Simulation summary

r2SCAN gives a Zn atom (bonded to 4 O; 2.67 Å from the defect) at interstitial H (charge -1; as H on metal; nearest metals Ga at 1.7 Å, Zn at 1.7 Å, Zn at 2.7 Å, Ga at 3.3 Å and Ga at 3.3 Å) in amorphous-phase InGaZnO4 (remark: not checked against measurements; a learned potential made the glass; usually not the lowest form at this charge; includes a lasting rearrangement of the glass; without the cell's charged background, about 0.2 eV higher per unit of positive charge; with the core hole its sign may differ) an initial-state Zn 1s binding-energy shift (relative to its element's mean in the defect-free film) of 0.31 eV and an initial-state Zn 1s binding-energy shift (relative to the same atom without the defect) of -0.06 eV.